Calculated properties

r2SCAN+rVV10 predicts that Gd1 I1 Se1 (Pmmn, no. 59) has a DOS effective mass m*_DOS (holes) of 1.6 m0, a valence band effective density of states Nv at 300 K of 5.2e+19 per cm³ and an energy separation to the next valence band of the same spin of 0.00 eV.
r2SCAN meta-GGA gives Ac1 Pt3 Zn2 (P6/mmm, no. 191) a bare intraband plasma frequency ħω_p of 4.92 eV, a lowest bare plasma energy over all polarisations of 3.67 eV, an energy of the lowest plasmon mode of 13.41 eV, a Q_LSP (−ε′/ε″) at 633 nm of 0.19, an αs (opaque sample) of 37 % and a fraction of daylight transmitted by a 10-nm-thick film of 26 %.
r2SCAN+rVV10 shifted to the HSE06 gap predicts that Bi1 K1 (P21/c, no. 14) has a refractive index n at 27° from [100] (λ = 589 nm) of 2.90, a n at 589 nm along the indicatrix axis 51° from the crystallographic c axis of 3.54 and a refractive index nb at 589 nm of 3.87.
r2SCAN meta-GGA gives F1 Se1 Sr1 (Immm, no. 71) a formation energy of -2.8 eV per atom.
r2SCAN+U predicts that Br5 Li1 Pu1 Rb1 (C2/c, no. 15) has a magnetic moment per atom of 0.6 Bohr magnetons per atom.
r2SCAN+rVV10 predicts that the 193Ir nuclear gamma resonance (NGR) spectrum of Ir1 Pd2 Sr8 (C2/m, no. 12) has an isomer shift (IS) at the Ir site relative to Ir metal of 3.12 mm/s.
r2SCAN meta-GGA predicts that Mg4 Pd5 Sc1 (P4/mmm, no. 123) has an atomic volume of 16 Å³/atom.
r2SCAN+rVV10 shifted to the HSE06 gap gives dimethylammonium trichlorocuprate (C2H8Cl3CuN) (C2/c, no. 15) a RI (long-wavelength limit) of 1.71, an ε∞ of 2.93, an optical constant n at 589 nm of 1.76, an optical birefringence (λ → ∞) of 0.157, a double refraction for 589 nm light of 0.195 and an Abbe no. of 16.